At the r2SCAN meta-GGA level, beta-MoGe2 (I4/mmm) (-1.5% uniaxial strain along [100]) shows a unit cell dimension c of 8.214 Å, a D_calc of 8.947 g cm⁻³, an average distance from each atom to its closest neighbor of 2.667 Å, a shortest Mo nearest-neighbour distance of 2.686 Å, a d_max from Mo to its first coordination shell of 2.779 Å and an average lateral strain of 0.334 %. Experiment gives unstrained MoGe2 (β, I4/mmm) a = 3.313, c = 8.195 Å (X-ray diffraction). Experiment gives unstrained MoGe2 (β, MoSi2 type, I4/mmm) a density of 8.91 g/cm³ (X-ray).